Simulation summary

HSE06 gives a manganese atom occupying a zinc lattice site in wurtzite ZnO (P6₃mc) (charge +2, spin 3/2, about Cs symmetry, nucleus: Zn with 4 O at 1.94 to 2.13 Å, 3.28 Å from the atom with the most spin, mean of 3 alike) a quadrupole coupling eQVzz/h of ⁶⁷Zn of 26.8 MHz, a field-gradient asymmetry η of 0.11, a net spin on the atom (in its Voronoi cell) of 0.003 electrons, a net s spin on the atom (in its PAW sphere) of 0.001 electrons and a net p spin on the atom (in its PAW sphere) of 0.002 electrons.